Calculated properties

r2SCAN+U+rVV10 and HSE06 predicts that C$_{3}$H$_{3}$MnNaO$_{6}$ in P2$_{1}$3 has a static k value of 4.1.
r2SCAN predicts that Sr$_{4}$NF$_{5}$ in Immm has a static k value of 10.4.
r2SCAN gives Rb6Si10O23 in Amm2 a static k value of 6.5.
r2SCAN+U and HSE06 gives MnB$_{2}$S$_{4}$O$_{16}$ in P2$_{1}$/c a static k value of 5.2.